HSE06 gives P$_3$Rb$_2$ in Fmmm a calculated least direct gap of 1.37 eV.
r2SCAN gives B$_2$CrIr$_2$Sc in Cmmm a largest atomic moment of 1.77 μB, a magnetisation of 0.00 T, a size of the spin polarisation at Fermi level of 0.0 % and a lead of parallel spins over the best other order of -14 meV per magnetic atom.
r2SCAN predicts that AgC$_2$N$_2$Rb$_2$ in P-1 has a density of 2.45 g/cm³, an energy above competing phases of 262 meV/atom and a cohesive energy of 4.31 eV/atom.
r²SCAN+rVV10 predicts that CuSe$_4$SiY in I-4 has a calculated least direct gap of 0.36 eV.
r2SCAN gives LiS$_2$Sn in R-3m a formation energy of -0.81 eV/atom.
r²SCAN+rVV10 gives As$_2$Be$_2$Mg in P-3m1 a density of 4.05 g/cm³, an energy above competing phases of -73 meV/atom and a cohesive energy of 3.59 eV/atom.
HSE06 gives As$_2$SSe in Pc a calculated band gap of 1.29 eV.
r²SCAN+D4 gives Bi$_2$Sb$_4$Se$_2$Te$_7$ in P-3m1 a magnetic moment of 0.00 μB/atom.
r2SCAN predicts that RbGaSi3As4 in Cm has a magnetic moment of 0.00 μB/atom.
r²SCAN+rVV10 gives S$_2$SbTl in C2/c a density of 5.97 g/cm³, an energy above competing phases of 21 meV/atom and a cohesive energy of 3.22 eV/atom. As measured, S2SbTl (weissbergite, P-1) has a density of 5.79 g/cm³.
r2SCAN predicts that Cl$_6$Ni$_2$Pt in P-3m1 has a volume of 21.8 Å³/atom.
r²SCAN+rVV10 gives Br$_6$Li$_2$Te in P-31m a calculated band gap of 2.48 eV.
HSE06 gives BaCl$_6$Cs$_2$Eu in Fm-3m a calculated least direct gap of 2.73 eV.
r2SCAN predicts that Os$_3$V$_3$W$_2$ in R-3m has a magnetic moment of 0.25 μB/atom.
HSE06 predicts that PdClF in Pc has a calculated band gap of 2.32 eV.
r²SCAN+D4 gives As2I4 in P-1 a formation energy of -0.17 eV/atom.